| Compound | Symmetry | Case | Functional | Remark | Result |
|---|---|---|---|---|---|
| ordered In0.75Ga0.25Se | P3m1 | -1% biaxial strain parallel to (10-10) | PBE+D3(BJ) | doubtful: the gap is so narrow that the bands may be inverted | hole conductivity effective mass (directional harmonic mean) 0.087 m_0 |
| ordered Sn0.5Ge0.5O2 | Pnc2 | -1.5% biaxial strain parallel to (001) | revTPSS | doubtful | hole conductivity effective mass (directional harmonic mean) 2.268 m_0 |
| Al3B5N8 | Amm2 | at 4 GPa | rev-vdW-DF2 | doubtful | hole conductivity effective mass (directional harmonic mean) 1.099 m_0 |
| Mo2SSe3 | P3m1 | +1.5% shear strain between [1-100] and [11-20] | GFN1-xTB (tight binding) | - | hole conductivity effective mass (directional harmonic mean) 1.255 m_0; elastic strain energy 0.680 meV atom⁻¹; σ_shear 0.738 GPa |
| HfZr2SiO8 | C222 | - | r2SCAN | doubtful | hole conductivity effective mass (directional harmonic mean) 3.220 m_0 |
| Sc2AlN3 | Immm | +1.5% biaxial strain parallel to (001) | LDA | - | hole conductivity effective mass (directional harmonic mean) 0.433 m_0; elastic strain energy 7.309 meV atom⁻¹; average in-plane stress (σ_xx + σ_yy)/2 (tensile > 0) 7.592 GPa |
| BaAlBO3F2 | P-62c | -1.5% biaxial strain in the (0001) plane | r2SCAN+D4 | doubtful: the differences between the cells may be largely numerical noise or rounding | hole conductivity effective mass (directional harmonic mean) 3.883 m_0 |
| In2Ga2AlP5 | R3m | - | RPBE | - | hole conductivity effective mass (directional harmonic mean) 0.248 m_0 |
| ZnSiSe3 | Cm | - | rVV10 | doubtful | hole conductivity effective mass (directional harmonic mean) 0.523 m_0 |
| SbFeO3 | R3m | +1.5% uniaxial strain along [0001], other dimensions held | r2SCAN | - | hole conductivity effective mass (directional harmonic mean) 1.409 m_0; largest on-site spin moment 3.980 μ_B; elastic strain energy 0.949 meV atom⁻¹; stress along the uniaxial loading direction (positive for tension) 1.882 GPa |
| LaTaO4 | P2/c | - | PBE | - | hole conductivity effective mass (directional harmonic mean) 1.892 m_0 |
| NaLi2F3 | Immm | - | PBEsol | - | hole conductivity effective mass (directional harmonic mean) 2.155 m_0; VRH shear modulus G 36.09 GPa; Hill-averaged Young's modulus 90.31 GPa |
| InTaCl8 | P2 | - | PBE+D3(BJ) | doubtful | hole conductivity effective mass (directional harmonic mean) 2.569 m_0 |
| Ga3PAs2 | P3m1 | - | rSCAN | - | hole conductivity effective mass (directional harmonic mean) 0.153 m_0 |
| LaYAl2O6 | P4/mmm | +0.75% shear, axes [110] and [001] | vdW-DF-cx | - | hole conductivity effective mass (directional harmonic mean) 0.815 m_0 |
| ordered Ge0.25Si0.75O2 | P2/m | +2% biaxial strain parallel to (001) | LDA | - | hole conductivity effective mass (directional harmonic mean) 1.300 m_0 |
| ordered Mo0.5W0.5S2 | C2/m | (100) biaxial strain, ε_∥ = +1%, ε_⊥ = 0 | PBE+D3(BJ) | - | hole conductivity effective mass (directional harmonic mean) 0.654 m_0; elastic strain energy 2.905 meV atom⁻¹; average in-plane stress (σ_xx + σ_yy)/2 (tensile > 0) 2.841 GPa |
| ordered Mg0.125Zn0.875O | Pm | - | PBE | - | hole conductivity effective mass (directional harmonic mean) 0.552 m_0 |
| ordered Zr1.5Hf1.5N4 | R-3m | - | PBEsol | - | hole conductivity effective mass (directional harmonic mean) 0.603 m_0 |
| Na2BiSbTe4 | C2/m | - | PBEsol | doubtful | hole conductivity effective mass (directional harmonic mean) 0.477 m_0 |
| Cs2Pb2Cl3I3 | Pmm2 | at 0.5 GPa | PBE | - | hole conductivity effective mass (directional harmonic mean) 0.249 m_0 |
| SnSi2O6 | C2 | - | PBE | doubtful | hole conductivity effective mass (directional harmonic mean) 3.159 m_0 |
| Al3P2As | P3m1 | - | PBE | - | hole conductivity effective mass (directional harmonic mean) 0.319 m_0 |
| Ca5As3H | P6_3/mcm | - | PBE | - | hole conductivity effective mass (directional harmonic mean) 0.193 m_0 |